DFT (LDA) run on ordered W0.5Mo0.5O3, atomically thin sheet, biaxially strained in plane by -0.75% (remark: doubtful) finished: ionization potential = 8.32 eV
DFT-PBE run on Mn4ZnO8 (C2/m, #12), biaxially strained by +2.4% in the (001) plane finished: d_max from O to its first coordination shell = 2.197 angstrom, strain perpendicular to the (001) plane = -1.773 %
DFT-PBE run on ordered Sc0.6In0.4N (R-3m, #166), biaxially strained by +1.5% in the (0001) plane finished: average volume per atom = 12.4 A^3/atom
DFT-PBE run on BScN2 (P-4m2) finished: electron effective mass m* = 0.67 m_e
r2SCAN+D3(BJ) run on BiSbSe2Te (R3m, #160) finished: electron effective mass m* = 0.15 m_e
DFT (LDA) run on double perovskite Ba2ZnOsO6, at a pressure of 3 GPa finished: density of states within about 0.2 eV of the Fermi energy = 0.636 states/eV per atom, spin polarization around the Fermi energy = 38.21 %, maximum site-projected spin moment = 0.771 μ_B
MACE-MPA-0 (machine-learned potential) run on ordered ZnS0.25Se0.25Te0.5 (P3m1, #156) finished: formation energy = -0.58 eV per atom
PET-OMAD-S (machine-learned potential) run on Hf6CoBi2 (P-62m, #189), biaxially strained by +3% in the (0001) plane finished: E_strain = 16.35 meV per atom, average in-plane stress (tensile positive) = 4.302 GPa